α-cristobalite SiO2(101) with 4.9 single silanols per nm², band of the bend of SeH bonded to Hf (mixed with the torsion of OH bonded to Si; one mode per cell) at the reacting site after the step O-HfCl3* + H2Se → O-HfCl2(SeH)* + HCl (earlier: HfCl4 binds at O-H and loses Cl as HCl), 1.6 nm² cell
functional: DFT (PBEsol)
remark: such values missed their lab check in r2SCAN+rVV10; the product may have lower forms; less sure, as it couples to atoms that were held
harmonic wavenumber: 534 cm-1

uncovered (110) face of molybdenum, band of the rock of CH3 bonded to In and Mo (mixed with the Mo-C stretch of CH3 bonded to In and Mo; the lower in wavenumber of 2 such; one mode per cell) at the reacting site after the step InMe3 → InMe2* + Me*, 1.1 nm² cell
functional: rev-vdW-DF2
remark: such values missed their lab check in r2SCAN+rVV10; the product may have lower forms
harmonic wavenumber: 467 cm-1

baddeleyite-type HfO2, defect pair of La on the Hf site and C on the O site (La_Hf–C_O), charge -1, at a 4-fold site of O, C1 symmetry, local vibrational mode: the only one, an asymmetric Hf-C-Hf stretch
functional: PBEsol at r2SCAN's lattice
remark: its lab check passed, but had no case like this
harmonic wavenumber: 870 cm-1